transition state for hydrolysis of the Hf-O bond of the HfF3-OHf(OH)3 cluster model of HfO2 in water, 3 further explicit waters, in pure water, hydrolysis; at this point: Hf-O breaks by B3LYP-D4/C-PCM → interatomic distance r(Hf-O) for the bond to the departing group 3.243 Å, imaginary frequency (absolute value) 97 cm⁻¹
TS4 for the aqueous cleavage of the Hf-O bond in the Hf(OH)3-OHf(OH)3 cluster model of HfO2 by H3PO4, 2 further explicit waters, etchant at 1 mol/L, a path on which the metal first binds the new group; at this point: Hf-O forms by B3LYP-D4/C-PCM → interatomic distance r(Hf-O) for the bond to the departing group 2.140 Å, imaginary frequency (absolute value) 87 cm⁻¹, forming Hf–O bond distance 3.064 Å, angle between the forming bond and the leaving-group bond 78 deg
intermediate of the gas-phase reaction Hf(CH3O)(MeCp)2(CH3) + SiH(NH2)3 → HfH(MeCp)2(CH3) + Si(NH2)3(OCH3), singlet, with both the old and the new bonds; second reactant: a molecular model of a hydride on nitride; surface modeled: silicon nitride by ωB97X-D3(BJ) → d(Hf–O) for the bond broken by the reaction 2.16 Å, hafnium-oxygen bond order from Mayer analysis for the bond that the reaction breaks 0.42, d(Si–H) for the bond broken by the reaction 1.56 Å, silicon-hydrogen bond order from Mayer analysis for the bond that the reaction breaks 0.65, Hf-H internuclear distance for the bond formed in going from reactants to products 2.03 Å, Mayer bond index of the Hf-H bond that the reaction creates 0.33
gas-phase proton-transfer reaction Hf(CH3O)4 + HCOOH → Hf(CH3O)3(HCOO) + CH3OH by ωB97X-D3(BJ) → distance between the newly bonded Hf and O atoms in the first product 2.23 Å, Mayer bond order of the first product's new hafnium–oxygen bond 0.93, first product's Hirshfeld charge on hafnium 0.84 e, r_H–O (new bond in product 2) 0.96 Å, H-O Mayer BO (bond formed, product 2) 0.98
the second intermediate in the aqueous cleavage of the Hf-O bond of Hf(OSiH3)2(OH)-OSiH3 (a cluster model of a silicate of Hf) by HCl, 3 further explicit waters, etchant at 1 mol/L, its parts already together, a path on which the metal first binds the new group; at this point: with the bond whole and a new group other than water on the metal by B3LYP-D4/C-PCM → interatomic distance r(Hf-O) for the bond to the departing group 2.297 Å, new-bond length d(Hf–Cl) 2.559 Å, new bond–leaving group bond angle 81 deg